Computed values

defect complex of N_O and F near the interface of amorphous HfO2 on amorphous In2O3 (z = 2.3 Å into amorphous In2O3, with z = 0 at interface 1) was studied in TASK (remark: one site in one model; shallow levels aren't counted; includes a wider rearrangement of the stack), where its equilibrium charge state for EF = E_VBM of a-In2O3 equals 6 e and its thermodynamically stable charge state for EF at the a-In2O3 CBM equals 3 e.

Within transition-state theory on rev-vdW-DF2//r²SCAN+rVV10, the ligand transfer F* + CCl4 → Cl* + CFCl3, which hands Cl to a top Al atom (originally bonded to 4 F and 2 O) on amorphous AlOF (1.39 nm² cell) (remark: r2SCAN+rVV10 missed its lab check on barriers; a higher saddle may lie on the way; one site of one small amorphous model; the starting site has a lower form; this method's largest rise lies between other states) is found to have a log10 of the reaction rate per free site (s⁻¹) from the gas at 1 Torr and 150 °C of -7.0, a log10 of the reaction rate per free site (s⁻¹) from the gas at 1 Torr and 250 °C of -5.4, a log10 of the reaction rate per free site (s⁻¹) from the gas at 1 Torr and 350 °C of -4.2, a base-10 logarithm of the forward rate constant in s⁻¹ at 150 °C, with the adsorbed state as the initial state of -0.5, a base-10 logarithm of the forward rate constant in s⁻¹ at 250 °C, with the adsorbed state as the initial state of 2.0 and a base-10 logarithm of the forward rate constant in s⁻¹ at 350 °C, with the adsorbed state as the initial state of 3.6.

Within optB86b-vdW on r²SCAN geometries, Ca migration by the vacancy mechanism in Ni2Si in Pnma (on Ni's site, paired with a vacancy of Ni, axes b < a < c, rich limits set by the pure elements or spontaneous vacancies, ignoring other compounds) (remark: the same calculation in r2SCAN missed its lab check; an upper bound; diffusion in real samples may be far faster) is found to have an activation energy for diffusion including vacancy formation in the nickel-rich limit of 2.34 eV and an activation energy for diffusion including vacancy formation in the silicon-rich limit of 1.54 eV.

Within LAK on r²SCAN geometries, a Ga atom (bonded to 5 O; 3.68 Å from the defect) at an O vacancy (charge 0; the missing O was bonded to 2 Ga and 1 Zn; nearest metals Ga at 1.4 Å, Zn at 1.7 Å, Ga at 1.8 Å, Zn at 3.3 Å and Ga at 3.5 Å) in amorphous oxide of Ga and Zn in the atomic ratio 2:1 (remark: such values missed their lab check; a learned potential made the glass) is found to have a ⁷¹Ga NMR quadrupolar coupling parameter C_Q of -9.9 MHz.

Within r²SCAN ΔSCF on r²SCAN+rVV10 geometries, a surface Ga atom (bonded to 3 O, and to N of the adsorbate; 1.2 Å below the adsorbate-free surface's top heavy atom) beside intact adsorbed Ga(NMe2)3 on a-InGaZnO4 with OH coverage of 6.9 nm⁻² (adsorbed at an areal density of 0.86/nm²) (remark: its lab check passed, but had no case like this; one small patch, and a learned potential made the glass; the surface is metastable, as it has a lower form; its calibration, in a metal, may not carry over; a bond of the surface opens) is found to have a Ga 2p3/2 core-level binding energy (CLBE, from the surface's pre-adsorption vacuum level, aligned to one measured peak) of 1122.20 eV.

An ordered monolayer of the amine C4H11N (R-NH2 → RNH2*, R = butyl) on clean rutile GeO2 (110) surface was studied in optB88-vdW on rev-vdW-DF2 geometries (remark: not checked against measurements; sensitive to the slab's thickness; a small difference, which magnifies errors; at one density or more, not every molecule is bonded to the surface), where its ΔE_rxn per additional molecule for a coverage change from 3.74 to 4.20 nm⁻² (exothermic if negative) equals -0.8 eV.

an isolated Fe adatom at a close-packed step edge of Nb(110) was studied in transition-state theory on r²SCAN+rVV10 with PBEsol's prefactor (remark: this method missed its lab check on barriers; the adatom is metastable, as it's lower once it enters or rearranges the surface; the program warned about an electronic state; the slab's magnetism may be an artefact), where its step-down hop rate per path at 25 °C equals 1e-06 s⁻¹, its step-down hop rate per path at 100 °C equals 0.0052 s⁻¹, its step-down hop rate per path at 250 °C equals 87 s⁻¹ and its step-down hop rate per path at 400 °C equals 19000 s⁻¹.

Within ωB97X-D3(BJ), the product complex of the gas-phase protolysis Ir(cod)Cp + N2H4 → Ir(NH2NH)(cod) + CpH (singlet; cod: 1,5-cyclooctadiene) is found to have a r(Ir–C) of the scissile bond of 2.14 Å, a Mayer bond index of the Ir-C bond that the reaction cleaves of 1.43, a r(H–N) of the scissile bond of 4.22 Å, a Mayer bond index of the H-N bond that the reaction cleaves of 0.00, an Ir-N internuclear distance for the bond formed in going from reactants to products of 2.05 Å and a MBO of the Ir–N bond that forms in the reaction of 1.29.

Ca on Al's site next to Cl on O's site in alpha-Al2O3 in R-3c (charge +2, spin 1, about C1 symmetry, nucleus: Al with 6 O at 1.80 to 2.11 Å, 5.9 Å from the atom with the most spin) was studied in HSE06, where its Voronoi spin population of the atom equals -0.006 electrons, its s-orbital spin population in the atom's PAW sphere equals -0.003 electrons and its integrated p spin density inside the atomic PAW sphere equals -0.004 electrons.

Within r²SCAN on HSE06 geometries, the Pd_{Ga} defect in wurtzite GaN (charge -1, spin 1, about Cs symmetry, nucleus: Pd with 4 N at 2.14 to 2.16 Å, part of the defect and with the most spin) (remark: transition-metal guests' couplings missed their lab check; the orbital term is left out, and may be large) is found to have an isotropic hyperfine constant a_iso of palladium-105 of 74.4 MHz and an anisotropic hyperfine parameter b for ¹⁰⁵Pd (A∥ = a + 2b) of -10.3 MHz.

Within LAK on r²SCAN geometries, an H atom (neighbours Zn at 1.64 Å (which has 3 O), In at 2.13 Å (6 O); nearest O at 2.60 and 2.65 Å) at an O vacancy with one H 2.3 Å away (charge 0; as H on metal; the missing O was bonded to 1 In and 3 Zn; the metals nearest to the vacant site are Zn at 1.7 Å, Zn at 1.8 Å, Zn at 1.8 Å, In at 2.3 Å and Ga at 3.6 Å) in amorphous In-Ga-Zn oxide (In:Ga:Zn = 1:1:4) (remark: not checked against measurements; a learned potential made the glass; it may ionize in a larger cell; this form is never the stable one in HSE06) is found to have an isotropic ¹H HFCC of 135 MHz, a smallest-magnitude principal value of the ¹H hyperfine tensor of 132 MHz, an intermediate-magnitude principal value of the ¹H hyperfine tensor of 134 MHz and a principal ¹H hyperfine coupling constant of greatest magnitude of 138 MHz.

An isolated 2.39 nm thick (110) slab of AlSc in Pm-3m (10-layer slab at 300 K, current in the [001] direction) was studied in r2SCAN (remark: not checked against measurements), where its conductance per unit width in the ballistic limit (Fermi energy shifted by -0.2 eV) equals 11.7 G₀/nm, its conductance per unit width in the ballistic limit (Fermi energy shifted by -0.1 eV) equals 11.1 G₀/nm, its conductance per unit width in the ballistic limit (Fermi energy shifted by +0.1 eV) equals 12.1 G₀/nm and its conductance per unit width in the ballistic limit (Fermi energy shifted by +0.2 eV) equals 12.3 G₀/nm.

Within collision theory for hard spheres 5 Å across, the gas-phase ligand exchange In(CH3)Cl2 + Al(CH3)3 → In(CH3)2Cl + Al(CH3)2Cl (remark: not checked against measurements; no saddle was found, and the real rate may be far lower; the pair may be trapped as a complex) is found to have an upper bound on log10 k_HPL at 100 °C (k in cm³/molecule/s) of -9.5, an upper bound on log10 k_HPL at 200 °C (k in cm³/molecule/s) of -9.5, an upper bound on log10 k_HPL at 300 °C (k in cm³/molecule/s) of -9.4 and an upper bound on log10 k_HPL at 400 °C (k in cm³/molecule/s) of -9.4.

Within r2SCAN, an O atom (bonded to 1 In, 1 Ga and 1 Zn; 2.83 Å from the defect) at an O vacancy holding two H (charge +2; as one H on metal and a hydroxyl; the missing O was bonded to 4 Zn; nearest metals Zn at 1.9 Å, Zn at 1.9 Å, Zn at 2.0 Å, Zn at 2.0 Å and Ga at 3.6 Å) in a-InGaZnO (In:Ga:Zn = 5:1:6) (remark: not checked against measurements; a learned potential made the glass; without the cell's charged background, about 0.2 eV higher per unit of positive charge; with the core hole its sign may differ) is found to have an initial-state ΔBE(O 1s) vs. the O mean in the defect-free film of 0.67 eV and an initial-state O 1s core-level binding energy shift relative to the same atom in the defect-free structure of 0.23 eV.

interstitially incorporated O close to where an amorphous SiO2 film meets a single layer of MoS2 (a-SiO2, 7.8 Å from interface 2, bonding 1 O + 1 Si (charge 0) / 2 Si (charge -2)) was studied in HSE06+D3(BJ) (remark: one site in one model; this method missed its lab check), where its 0/-2 transition energy above the valence-band top of single-layer MoS2 equals 1.03 eV, its (0/-2) charge transition level relative to the monolayer MoS2 CBM, measured downward equals 1.09 eV, its trap energy ET − EV for the 0/-2 transition, with respect to the a-SiO2 valence band equals 3.77 eV and its trap level (0/-2) below EC of a-SiO2 equals 3.70 eV.

The K_{Si} defect in HfSiO4 in I4_1/amd (atoms exchanged with reservoirs of the pure elements) was studied in HSE06 (remark: not checked against measurements), where its formation energy (charge -1, Fermi level at VBM) equals 15.43 eV and its formation energy (charge -3, Fermi level at VBM) equals 21.98 eV.